DFT results

Q: What does r²SCAN give for ZnInGaS4 (I-4)?
A: The u_rms of S along c at 298 K is 0.105 Å and the 298 K rms displacement ⟨u_⊥c²⟩^(1/2) of sulfur atoms is 0.104 Å.